compound & symmetry & case & method & calculated max. energy gap near EF [eV] & calculated gap between the highest occupied and lowest unoccupied levels [eV] \\
\hline
BaYBSe4 & P21/m, No. 11 & - & DFT-HSE06 & 2.256 & 2.256 \\
Zr4S7Se & - & Cl_S defect (site 3 of 3) in a sheet, substitution level 1/21 & DFT (LDA) & 1.044 & 0.000 \\